DFT results

Q: What does hybrid DFT (HSE06) give for K₂Mn(SO₄)F₃ (space group Pbcn)?
A: The maximum absolute site-projected moment within Mn spheres is 3.25 μB.

Task: estimate the DFT (r2SCAN) result for BaCa₂Ag₂ (space group Cmc2₁).
Answer: volume-specific absorption cross-section σ_abs/V of a small sphere in H₂O (400–700 nm) 53 μm²/μm³ and volume-specific absorption cross-section σ_abs/V of a small sphere in H₂O (700–1350 nm) 5.6 μm²/μm³